Q: What does PET-OMat-S (machine-learned potential) give for ordered Cd0.2Mg0.3Zn0.5Te (space group Pm)?
A: The E_f is -0.58 eV/atom.

Task: estimate the r²SCAN result for PtPdSi2 (space group Pmn21) (remark: doubtful: it includes the strain energy of another functional's geometry).
Answer: E_f -0.61 eV/atom

Q: What does PW91 give for PtIr3Ge2Si2 (space group Pm)?
A: The E_f is -0.46 eV/atom.

Task: estimate the PET-OMat-S (machine-learned potential) result for NaSc3HgSb2As2 (space group Cmm2).
Answer: E_f -0.41 eV/atom